Si3Ge (P-4m2) with V on 2.08% of the Si sites (7.5×10²⁰ cm⁻³) (ordered alloy, periodic array of neutral dopants, site beside 2 Si and 2 Ge, at the undoped r2SCAN lattice, site symmetry mm2, no spin-orbit coupling) was studied in TASK on r²SCAN geometries (remark: not checked against measurements; another form is close in energy, and other methods may prefer it), where its mean majority-channel V-d state energy in the valence band, E − E_VBM equals -0.64 eV, its bottom of the majority-spin V d level in the valence band (above the valence band edge) equals -1.43 eV, its top of the majority-spin V-d-derived valence-band states above the valence band maximum equals -0.29 eV, its occupancy of the spin-majority V-derived d level in the VB equals 100 % and its share on V of the majority-spin V d level in the valence band equals 51 %.